First-principles data

rev-vdW-DF2 run on the reaction AlH2(hfac)* → AlH(hfac)* + H* on Al/Cu-terminated η2-CuAl(001) (axes b < c < a), hfac: hexafluoroacetylacetonate finished: Al-H bond length in the transition state (breaking bond) = 3.92 Å, imaginary frequency of the transition state (magnitude, rigid slab) = 250 cm-1, q_Bader(ads) at the TS = -2.04 e, E_ZPE(TS) − E_ZPE(IS) = -0.07 eV